Simulation summary

formula; symmetry; case; theory; remark; result
cubic K2TaRuO6; Fm-3m; niobium incorporated on the tantalum sublattice, 1-in-4 replacement; r2SCAN meta-GGA; not the ground state; "lattice parameter a 7.888 Å; mean distance between the dopant and its 6 nearest neighbours 1.989 Å; relative variation of the volume per atom -0.005 %"
cubic NaMgIrH6; F-43m; -; r2SCAN meta-GGA; -; lattice parameter a 6.808 Å
orthorhombic Nb2MoReS8; Imm2; bismuth incorporated on the sulfur sublattice (site 3 of 4), 1-in-16 replacement; r2SCAN+D3(BJ); -; "lattice parameter a 3.263 Å; b lattice parameter 25.23 Å; c 5.565 Å; mean distance between the dopant and its 3 nearest neighbours 2.994 Å; relative variation of the volume per atom 3.615 %"
tetragonal La2Au3AgSi4; P-4m2; -; r2SCAN meta-GGA; -; "lattice parameter a 4.407 Å; c 10.19 Å"
tetragonal V2Pt9Ga; P4/mmm; -; GGA-PBEsol; -; "lattice parameter a 3.869 Å; c 11.66 Å"
chalcopyrite magnesium germanium diphosphide; -; tellurium incorporated on the phosphorus sublattice, 1-in-16 replacement; r2SCAN meta-GGA; -; "lattice parameter a 5.786 Å; c 10.81 Å; mean distance between the dopant and its 4 nearest neighbours 2.732 Å; relative variation of the volume per atom 2.470 %"
monoclinic Zn3Ta2O8; C2/c; scandium incorporated on the zinc sublattice (site 2 of 2), 1-in-6 replacement; HSE06 hybrid DFT; -; "lattice parameter a 8.871 Å; b lattice parameter 8.460 Å; c 9.572 Å; mean distance between the dopant and its 4 nearest neighbours 1.990 Å; relative variation of the volume per atom 1.478 %"
cubic LaAuCu4; F-43m; cadmium incorporated on the gold sublattice, 1-in-4 replacement; r2SCAN meta-GGA; -; "lattice parameter a 7.263 Å; mean distance between the dopant and its 16 nearest neighbours 3.045 Å; relative variation of the volume per atom 1.032 %"